We ran LAK on r²SCAN geometries on an O atom (bonded to 1 In and 3 Zn at 1.93 to 2.18 Å) in low-density amorphous InGaZnO<sub>4</sub> (4.75 g/cm³) (defect-free, quenched sample 1) (remark: such values missed their lab check; a learned potential made the glass) and found that its ¹⁷O NMR quadrupolar coupling parameter C_Q is 1.86 MHz.